Calculations on ordered Sc<sub>0.75</sub>Al<sub>0.25</sub>N (#156) (using the In<sub>3</sub>AlN<sub>4</sub> cell parameters) with MACE-MPA-0 (machine-learned potential) yield a stiffness matrix element C44 of 45.67 GPa, a ν (Hill average) of 0.281, a longitudinal wave velocity of the polycrystalline aggregate of 7.134 km s⁻¹, a polycrystalline transverse sound velocity of 3.935 km s⁻¹ and a θ<sub>D</sub> from elastic constants of 532.5 K.